DFT results

| crystal | space group | case | method | remark | result |
|---|---|---|---|---|---|
| wurtzite CdSe | P63mc | -0.5% biaxial strain in the (11-20) plane | PBEsol | - | E_strained − E_unstrained 0.352 meV/atom; average in-plane stress (σxx + σyy)/2 (tensile > 0) -0.333 GPa |
| NTa₂Ti | P4/nmm, No. 129 | - | PET-OMAD-S (machine-learned potential) | - | E_f -0.9 eV/atom |
| Ag2Al2SSe3 | C2 | - | PBEsol | - | aggregate shear-wave velocity VS 1.897 km/s; Debye temperature (elastic) 222.7 K |
| CsH₂KPt | R3m, No. 160 | - | HSE06 | - | mean atomic volume 29 Å³/atom |
| As₃Ga₂In₄P₃ | Pmm2, No. 25 | - | PBEsol | - | compression modulus 65 GPa |
| Pd5Ag3 | Cmmm | -0.8% uniaxial strain along [010] | r2SCAN | - | lattice constant a 7.914 Å; b 8.023 Å; lattice parameter c 3.957 Å; density 11.31 g/cm³; mean nearest-neighbor separation 2.796 Å; shortest Ag–neighbor distance in the first coordination shell 2.794 Å |
| Al₂InN₄Sc | R-3m, No. 166 | -1.2% biaxial strain in the (0001) plane | r2SCAN | - | E_strained − E_unstrained 5.516 meV/atom; average in-plane stress (σxx + σyy)/2 (tensile > 0) -7.107 GPa |
| AuInTe₂ | P1, No. 1 | - | PET-OMAD-S (machine-learned potential) | - | compression modulus 26 GPa |
| NbPd₂Sn | Fm-3m, No. 225 | - | MACE-MPA-0 (machine-learned potential) | without LO-TO splitting | maximum zone-center phonon frequency (no LO-TO splitting) 160 cm⁻¹ |
| HfMoN | P4/nmm, No. 129 | - | r2SCAN | - | lowest zone-center optical phonon frequency (negative if imaginary) 121.3 cm⁻¹ |
| Ag₂S₄SnZn | I-42m, No. 121 | +0.5% biaxial strain in the (001) plane | PET-OMAD-S (machine-learned potential) | - | E_strained − E_unstrained 0.208 meV/atom; average in-plane stress (σxx + σyy)/2 (tensile > 0) 0.287 GPa |
| AlGe₃Ru₄ | Im-3m, No. 229 | - | r2SCAN | - | mean atomic volume 13 Å³/atom |
| Hf₃MgN₄ | Pm-3m, No. 221 | - | HSE06 | doubtful: it includes the strain energy of another functional's geometry | E_f -1.7 eV/atom |
| Ga₄S₄SeTe | Imm2, No. 44 | - | r2SCAN | - | computed energy band gap 2.5 eV |
| Al₃BaZn | I4mm, No. 107 | - | PET-OMat-S (machine-learned potential) | - | shear modulus (VRH average) 34.75 GPa; polycrystalline Young's modulus (Hill) 83.75 GPa; C11 85.76 GPa; C12 17.17 GPa; C13 34.20 GPa; C33 85.05 GPa |
| Ba2Cr2OSe2F2 | I4/mmm | - | PBEsol | not the ground state | E_f -2.1 eV/atom |